With DFT-PBEsol, we obtain for randomly placed Br atoms on Ir sites in iridium (Ir) (Fm3̄m, #225) (5.8 for every 100 atomic sites of the perfect crystal) a D_calc of 21.4 g/cm^3 and a volume change relative to the perfect crystal with the same number of lattice sites (uncertainty at least 0.5 percentage points) of 2.0 %. Calculations on the reaction Rh(hfac)(CO)2* → Rh(CF3C(O)CC(CF3)O)(CO)2* + H* on Rh(111) precovered with 4.5 C2H5 per nm² (1.57 nm² cell, hfac: hexafluoroacetylacetonate) with optB88-vdW//rev-vdW-DF2 (remark: the same calculation in rev-vdW-DF2 missed its lab check on clean surfaces' barriers; the barrier may be too high, as the path starts above the reactants' lowest state) yield an intrinsic activation energy of the surface step, from the adsorbed reactant of 1.71 eV, an apparent activation energy relative to the gas-phase reactant of -0.69 eV and a difference in gas-referenced transition-state energy between the covered and clean surfaces (covered − clean) of 1.23 eV. Calculations on the reaction O-H* + SiBr4 → O-SiBr3* + HBr (first ligand exchange) on hydroxylated α-Al₂O₃(0001) with 15.3 bridging OH per nm² (cell area 1.37 nm²) with HSE06-D3(BJ)//r²SCAN+rVV10 yield a calculated electronic gap of the thin slab model with its surface states prior to the reaction step of 5.65 eV, an ε_HOMO of the starting slab relative to the vacuum level of -6.32 eV, a pre-reaction slab LUMO (vs. vacuum) of -0.67 eV, a calculated thin-slab E_g including surface states after reaction and desorption of any gaseous byproduct of 5.28 eV, a vacuum-referenced highest occupied level of the reacted slab once any volatile product has desorbed of -6.92 eV and an E_LUMO of the reacted slab vs. vacuum (any gas-phase product removed) of -1.64 eV. With HSE06 ΔSCF on r²SCAN geometries, we obtain for Ga on Al's site next to Y on Al's site in wurtzite AlN (P63mc) (charge 0, atom: N with 2 Al at 1.86 Å, 1 Ga at 1.93 Å and 1 Y at 2.19 Å, 1.9 Å from the defect) (remark: such values missed their lab check) a ΔE_B(N 1s) relative to the perfect crystal of -0.35 eV. Calculations on a complex of fluorine at the oxygen position and yttrium at the germanium position in quartz-type germania (charge +1, spin 1/2, about C1 symmetry, nucleus: Ge with 4 O at 1.73 to 1.80 Å, 1.8 Å from the atom with the most spin) with PBEsol on HSE06 geometries yield a germanium-73 quadrupole coupling constant (QCC) of -15.5 MHz and a Voronoi spin population of the atom of -0.008 electrons. Calculations on yttrium at the silicon position in zincblende silicon carbide (charge-neutral, 1 unpaired spin) with r²SCAN + T-matrix (remark: not checked against measurements; leaves out scattering by the defect's spin or reorientation) yield a lowest frequency of resonant phonon scattering, identified from phase shifts, sharp or broad of 3.5 THz. Calculations on the band of the bend of OH bonded to Si (mixed with the Si-O stretch of OH bonded to Si; one mode per cell) at the reacting site after the step O-MoCl4* + H2S → O-MoCl3(SH)* + HCl (earlier: MoCl5 binds at O-H and loses Cl as HCl) on α-cristobalite SiO2(101) with 4.9 single silanols per nm² (1.6 nm² cell) with DFT-PBEsol (remark: not checked against measurements; the product may have lower forms) yield a surface-normal component of the infrared intensity per cell of 15 km/mol. Calculations on gallium at the molybdenum position in trimolybdenum silicide (Mo₃Si) (Pm3̄n, #223) with RPBE on r²SCAN geometries (remark: not checked against measurements) yield a dissolution energy of Ga with elemental bulk Ga and Mo as reference states of 1.73 eV. With DFT (r2SCAN), we obtain for Co substituting for Ni at the (111) twin boundary in MnP-type NiSi (substituting for Ni 1.3 Å from the boundary plane, one solute atom per 1.14 nm²) (remark: not checked against measurements) an energy of the segregated solute minus that of the solute on a substitutional site in bulk NiSi of 0.28 eV. With RPBE//r²SCAN+rVV10, we obtain for the reaction Si-H* + Ge2H6 → Si-GeH3* + GeH4 (ligand exchange on a hydrogen-ended surface; GeH3 = germyl) on hydrogen-passivated Si(100)-2×1 surface with one H bonded to each dimer Si atom (cell area 1.18 nm²) (remark: not checked against measurements) an adsorption energy E_ads of the reactant (negative = exothermic) of 0.38 eV, an energy of the separated products relative to the separated reactants of 1.32 eV, a reaction energy from separated reactants to separated products at the most favorable site found of 0.03 eV, an energy of reaction with all products still adsorbed, relative to the isolated reactants of 1.46 eV and an energy cost of releasing the product molecule from the surface into the gas phase of -0.14 eV. Calculations on the aqueous conversion of [Bi(C3H4N2)2(H2O)6]³⁺ (square antiprismatic, singlet, ligand bound by 2 ring N, protonated at ring N ×2) to [Bi(C3H4N2)2(H2O)5]³⁺ (pentagonal bipyramidal, singlet, ligand bound by 2 ring N, protonated at ring N ×2) (balanced by liquid water; ligand, in any protonation state: pyrazole) with ωB97M-V/SMD//B3LYP-D4 with 12 explicit outer waters and a learned potential's vibrations (remark: not checked against measurements; unsure by about 10 kJ/mol) yield a ΔG⦵ at 25 °C of 27.0 kJ/mol. With r²SCAN+rVV10, we obtain for the etch step (*N)(*O)2Si(NH2) + HCl(g) → (*N)(*O)2SiCl + NH3(g) (HCl replacing NH2) on amorphous Si2N2O with 1.7 NH2, 3.4 OH and 3.4 NH per nm² (at the Si that starts bonded to O at 1.63, O at 1.64, N at 1.71 and N at 1.72 Å, whose 1.71 Å bond breaks, 1.18 nm² cell) (remark: its edge-sharing tetrahedra may be unusually reactive; one patch of a glass that a learned potential made; one site of one small amorphous model; the surface is metastable, as it has a lower form) a final-state length of the newly formed Si–Cl bond of 2.05 Å. With DFT (r2SCAN), we obtain for a complex of titanium at the silicon position and hydrogen at an interstitial site in beta-silicon nitride (lowest-energy structure taken separately for each charge) (remark: not checked against measurements) a (1+/0) charge transition level above the VBM of 2.38 eV, a d(E_T − E_V)/dp, +1/0 level of 9 meV/GPa and a d[E_C − ε(+1/0)]/dP of 6 meV/GPa. With binary-encounter-Bethe (BEB) theory on G0W0 levels//ωB97X-D3(BJ), we obtain for gaseous HfCp(OMe) (name: (cyclopentadienyl)(methoxo)hafnium) (remark: not checked against measurements; spin-contaminated) a total electron impact ionisation cross-section at 8 eV of 1.18 Å², a total electron impact ionisation cross-section at 10 eV of 2.48 Å², a total electron impact ionisation cross-section at 12 eV of 4.14 Å², a total electron impact ionisation cross-section at 15 eV of 6.76 Å², a total electron impact ionisation cross-section at 20 eV of 11.5 Å² and a total electron impact ionisation cross-section at 30 eV of 17.8 Å². With r²SCAN+rVV10, we obtain for In-doped wurtzite GaN with In on 16.7% of cation sites (film orientation (0001), +1% biaxial strain, single quasi-random Ga₄₀In₈N₄₈ supercell, lowest unconstrained path located for switching 48 formula units) an average volume per cation in the transition-state structure of 24.57 Å3, an axial ratio c/a at the transition state of 1.624 and a calculated bandgap energy (at the transition state) of 1.65 eV. Calculations on V_O + N near the interface of a-SiO₂ on a-InGaZnO₄ (a-InGaZnO₄ side of interface 2, d = 1.2 Å) with HISS (remark: one site in one model; includes a wider rearrangement of the stack; a lower structure may be missing; an unsure charge correction; not checked against measurements) yield an E_bind of N (isolated-atom reference, positive = stable against loss of the atom), E_F at the amorphous InGaZnO₄ VBM of 9.60 eV. Calculations on the etch step (*Ge)2(*GeH)Ge(OCH3) + HF(g) → (*Ge)2GeF(OCH3) + *GeH2 (HF breaking the Ge-Ge dimer bond) on hydrogen-passivated Ge(100)-2×1 surface with one hydrogen atom on each dimer atom (cell area 1.28 nm²) with r²SCAN+rVV10 yield a μ_⊥(TS) − μ_⊥(initial surface) per cell, positive toward the vacuum of -0.03 e Å, a Hirshfeld charge on the reacting F atom at the transition state of -0.16 e, a Hirshfeld charge on the reacting H atom at the transition state of 0.07 e and a Δμ_z per cell (surface with adsorbed products − initial surface, z pointing out of the surface) of 0.00 e Å. With r²SCAN+rVV10, we obtain for polar o-HfO₂ co-doped on the cation sublattice with Sc (3.12%) and P (3.12%) (stress-free, one Hf₃₀ScPO₆₄ SQS, homogeneous ferroelectric reversal, oxygen shifting across the cation planes via the Pbcm phase) an average volume per cation in the transition-state structure of 32.40 Å3 and a calculated bandgap energy (at the transition state) of 4.42 eV. With BEEF-vdW on rescaled rev-vdW-DF2 geometries, we obtain for H substituting for one Ru atom 0.8 Å beneath the stepped Ru(101̄5) surface (H at the side of the vacancy, vacancy formation included) (remark: the same calculation in rev-vdW-DF2 missed its lab check on pure metals; metastable, as the impurity lies lower away from the site) an E_f(H_Ru) with μ_H = ½ E(H₂, g) and μ_Ru from bulk Ru of 1.12 eV and an E_segr from a like site at 3.9 Å depth to this site (negative if exothermic) of -1.51 eV. Calculations on Be on Ga's site next to interstitial Li in β-Ga2O3 (C2/m) (charge +1, spin 1/2, on the Ga site with 4 O at a mean 1.84 Å, about Cs symmetry, nucleus: Ga with 4 O at 1.82 to 1.89 Å, 4.25 Å from the atom with the most spin, mean of 2 alike) with PBEsol on HSE06 geometries (remark: the isotropic part lacks core polarization) yield an isotropic hyperfine parameter a(⁶⁹Ga) of -11.0 MHz and an axial hyperfine coupling constant b of ⁶⁹Ga (with A∥ = a + 2b) of 1.13 MHz. With HSE06 ΔSCF on r²SCAN+rVV10 geometries, we obtain for a Ti atom (in C6H15O3Ti; bonded to 3 O, and to 2 O of the surface) of the adsorbed product of the step O-Ti(OiPr)3* + H2O → O-Ti(OH)(OiPr)2* + iPrOH (earlier: Ti(OiPr)4 binds at O-H and loses OiPr as iPrOH) on amorphous InGaZnO₄ with a surface OH density of 6.9 nm⁻² (adsorbed at an areal density of 0.86/nm²) (remark: not checked against measurements; one small patch, and a learned potential made the glass; the surface is metastable, as it has a lower form; the product may have lower forms; less sure for a transition metal in a compound) a core-level Ti 2p3/2 binding-energy shift (relative to Ti bonded to 4 O in gaseous Ti(OiPr)4) of -0.01 eV. With optB88-vdW//rev-vdW-DF2, we obtain for I adsorbed at the Ni termination of δ-Ni₂Si(100) (b < a < c axis convention) in the presence of 15.3 pre-adsorbed Si per nm² (supercell area of 1.05 nm²) (remark: the same calculation in rev-vdW-DF2 missed its lab check on clean surfaces) an adsorbate binding energy (negative = attractive) of -2.57 eV and a ΔE_ads relative to the clean surface (positive = weaker adsorption) of 0.49 eV. With r²SCAN+rVV10, we obtain for a freestanding ZrO₂ membrane with (001) faces and 6 cation layers, derived from the monoclinic P21/c polymorph (1 Hf_Zr in a bare 2×1 cell of 54 Å², dopants in the first subsurface cation layer) (remark: not checked against measurements; the k-mesh can miss a band edge) a depth of the valence band maximum below the vacuum level of the face near the dopants of 8.12 eV, an ionization energy at the surface far from the dopants of 8.10 eV, a χ (dopant-side surface) of 3.86 eV, an E_vac − E_CBM at the far surface of 3.84 eV and a calculated bandgap energy (counting any surface states) of 4.26 eV. With r²SCAN+rVV10, we obtain for the band of the antisymmetric Ti-N stretch of N bonded to Hf and five Ti (one mode per cell) at the reacting site after the step HfCl4 → HfCl3* + Cl* on adsorbate-free TiN(100) (1.2 nm² surface cell) (remark: such values missed their lab check in r2SCAN+rVV10; the product may have lower forms) a harmonic frequency ω of 491 1/cm.